missing O atom near the interface of a SiO2 film on Si(111), 4.5 Å into the amorphous SiO2 from interface 1, at a site bonded to 2 Si | HSE06 (remark: one site in one model; one charge is only metastable; this method missed its lab check) | thermodynamic charge-state transition energy (+2/+1) from the top of the silicon valence band: -0.61 eV | depth of the (+2/+1) transition level below the Si conduction band edge: 1.73 eV | (+2/+1) charge transition level above the VBM of amorphous SiO2: 2.95 eV | E_c − E(+2/+1), amorphous SiO2: 4.53 eV | thermodynamic charge-state transition energy (+2/0) from the top of the silicon valence band: -1.23 eV | depth of the (+2/0) transition level below the Si conduction band edge: 2.36 eV